Simulation summary

With LDA, we obtain for tetragonal YScV₂O₈ (I4̄, no. 82) a low-frequency dielectric constant of 20.1.

Calculations on orthorhombic silver aluminum sulfide (Pna2₁, no. 33) (under 6 GPa) with r2SCAN yield a low-frequency dielectric constant of 7.4.

Calculations on tetragonal Cs₃RbSe₂ (P4̄m2, no. 115) with r²SCAN+D3(BJ) yield a low-frequency dielectric constant of 6.1.

Calculations on rhombohedral CdZn₆S₇ (R3m, no. 160) with r2SCAN yield a low-frequency dielectric constant of 8.7.

Calculations on pyrochlore cadmium pyrotantalate with r²SCAN+D3(BJ)-ATM yield a low-frequency dielectric constant of 99.0.

Calculations on Sc2MgS4 (R3m) with PBEsol yield a low-frequency dielectric constant of 20.0.

With PBEsol, we obtain for orthorhombic scandium arsenate (Pbcn, no. 60) a low-frequency dielectric constant of 19.7.

Calculations on triclinic AgTeO (P1, no. 1) with PBEsol (remark: doubtful) yield a low-frequency dielectric constant of 18.3.

With PBEsol, we obtain for LaBi2O4Br (P4/mmm) (+1.6% uniaxial strain along [100], other dimensions held) a low-frequency dielectric constant of 38.6.

Calculations on Sr2H3F (Pn-3m) with PBEsol yield a low-frequency dielectric constant of 8.9.

In experiments on In2S3 (β, I41/amd), the static permittivity is 13.5 (300 K, n-type). Calculations on In2S3 (C2/m) with PBEsol (remark: doubtful) yield a low-frequency dielectric constant of 26.2.

Calculations on tetragonal mercury tungstate (I4₁/a, no. 88) with PBEsol yield a low-frequency dielectric constant of 18.9.

Calculations on rhombohedral RbLi₂PBr₆ (R3̄, no. 148) with PBEsol yield a low-frequency dielectric constant of 11.9.

When unstrained ZnSe (F-43m) is measured, the static permittivity is 9 (radar frequency). Calculations on zinc selenide (+2.25% [110] uniaxial strain) with PBEsol (remark: doubtful) yield a low-frequency dielectric constant of 10.5.

Calculations on delafossite CuGaO2 (R-3m) (+1.6% uniaxial strain along [0001]) with LDA yield a low-frequency dielectric constant of 10.5.

Calculations on trigonal Na₃ClF₂ (P3̄m1, no. 164) with PBEsol yield a low-frequency dielectric constant of 6.2.